First-principles data

Task: estimate the GGA-PBEsol result for CoNiSi [F-43m, cubic].
Answer: lattice constant a 5.299 Å

Task: estimate the PBE+U result for MnCoSn2O6 [R3, rhombohedral] (remark: not the ground state).
Answer: calculated band gap 0.15 eV

Task: estimate the PBE+D3(BJ) result for the (001) facet of B1 SrS (thickness t = 12.0 Å).
Answer: surface energy 0.59 J/m2

Task: estimate the GGA-PBEsol result for Zr2N2S [C2/m, monoclinic] (ε_biaxial = +2.4%, strain plane (11-20)).
Answer: lattice constant a 6.375 Å, lattice constant b 3.521 Å and lattice constant c 6.523 Å

Task: estimate the HSE result for the (110) surface of rock-salt CdS [Fm-3m] (9.5 Å film).
Answer: calculated band gap 0.41 eV
Experimentally, bulk CdS (P63mc) has a band gap of 2.4 eV (295 K).

Q: What does TPSS give for neutral Mo(Ti) in TiMoN2 [Pmm2, orthorhombic] (relative to the pure elements, supercell of 32 atoms) (remark: doubtful: it includes the strain energy of another functional's geometry)?
A: The formation energy is 2.55 eV.

Q: What does r2SCAN+D3(BJ) give for Bi(Mo) in NbMoSe4 [P-6m2, hexagonal] (1 out of 4)?
A: The substitution energy is 4.34 eV.

Q: What does rev-vdW-DF2 give for a sheet of BN [P-6m2] (5 layers)?
A: The ionization potential is 5.95 eV.

Q: What does r²SCAN give for neutral V(H) in CsKHCl [P4mm, tetragonal] (relative to the pure elements, supercell of 32 atoms)?
A: The formation energy is 0.82 eV.

Q: What does DFT-LDA give for the (100) facet of θ-Al2O3 (thickness t = 22.9 Å) (remark: doubtful: it includes the strain energy of another functional's geometry)?
A: The surface energy is 0.94 J/m2.
Measurements on Al2O3 (phase not stated) find a mean surface energy of 0.9 J/m².

Q: What does r2SCAN+D3(BJ) give for the (10-11) facet of KSbO3 [R-3, rhombohedral] (thickness t = 9.1 Å)?
A: The electron affinity is 1.73 eV.

Q: What does WC give for V4Zn5 [I4/mmm, tetragonal] (remark: doubtful: the average over energy may be far from the value at the Fermi level itself, and can even change the other way)?
A: The density of states within about 0.4 eV of the Fermi level is 0.630 states/eV per atom.

Q: What does HSE06+D4 give for the (11-20) surface of Hg2ZnS2Se [P3m1] (4.2 Å film)?
A: The calculated band gap is 2.41 eV.

Q: What does GGA-PBEsol give for the (11-20) facet of ordered Ga0.5Al0.5N [P3m1, trigonal] (thickness t = 7.9 Å)?
A: The ionization potential is 5.74 eV.

Q: What does GGA-PBE give for Au4Pb2As2PSb [Cm, monoclinic]?
A: The calculated band gap is 0.00 eV.

Task: estimate the r²SCAN result for the (100) facet of GaAlS3 [C2/m, monoclinic] (thickness t = 22.7 Å).
Answer: electron affinity 5.28 eV

Q: What does GGA-PBE give for a slab model of the (100) surface of HfO2 (thickness of about 10 Å, with substitution of the outermost O by Se)?
A: The ionization potential is 5.61 eV.

Task: estimate the optB88-vdW result for Cl(Te) (next to 2 Bi and 1 Sb) in a sheet of BiSbTe3 (1 out of 12) (remark: doubtful).
Answer: work function 4.72 eV

Q: What does rev-vdW-DF2 give for an isolated sheet of CoI2 [P-3m1, trigonal] (4 layers thick)?
A: The work function is 4.80 eV.

Q: What does r2SCAN0 give for In2GaAlO6 [P-6m2, hexagonal]?
A: The calculated widest gap near the Fermi level is 4.359 eV and the calculated gap between filled and empty levels is 4.359 eV.

Q: What does rVV10 give for AuH4CoO4 [P-1] (remark: doubtful)?
A: The density of states within about 0.2 eV of the Fermi level is 0.196 states/eV per atom and the spin polarisation near the Fermi level is -65.61 %.

Q: What does DFT-LDA give for ordered GaTe0.5Se0.5 [P3m1, trigonal]?
A: The volume is 26.0 Å³/atom.

Task: estimate the HSE06@PBE result for Hf4Se3S5 [Cm].
Answer: calculated band gap 1.41 eV

Task: estimate the PBE+D3(BJ) result for a neutral In interstitial in In2Ga2SSe3 [P3m1] (under -0.5% of biaxial strain in the (0001) plane, 32-atom cell).
Answer: largest shift of a host atom 0.415 Å

Task: estimate the DFT-LDA result for Pb(In) (site 1 of 4) in ordered In0.8Al0.2Sb [Cm, monoclinic] (1 out of 12) (remark: doubtful: it includes the strain energy of another functional's geometry).
Answer: substitution energy 0.83 eV

Q: What does SCAN give for the (010) surface of InGa2As3 [Imm2] (18.7 Å film)?
A: The ionization potential is 5.04 eV.

Q: What does GGA-PBEsol give for the (110) facet of zinc-blende NbN (thickness t = 11.8 Å)?
A: The calculated band gap is 0.00 eV.
Measurements on bulk NbN (δ, cubic, Fm-3m) find a band gap of 0 eV (a metal, no gap).

Q: What does GGA-PBE give for TiIrSi2 [Pmc21]?
A: The density of states within about 0.2 eV of the Fermi level is 0.605 states/eV per atom.

Q: What does GGA-PBE give for IrPt4 [I4/m, tetragonal]?
A: The lattice constant a is 6.243 Å and the lattice constant c is 3.945 Å.

Q: What does r2SCAN+rVV10 give for SnPtS2Te2 [P2/m] (remark: doubtful: it includes the strain energy of another functional's geometry)?
A: The formation energy is -0.41 eV/atom.

Q: What does GGA-PBEsol give for the (001) surface of ZrNi4As2 [P42/mnm] (5.6 Å film)?
A: The surface energy is 1.92 J/m2.

Q: What does optB88-vdW give for GeSiO4 [I41md]?
A: The calculated smallest direct gap is 2.689 eV.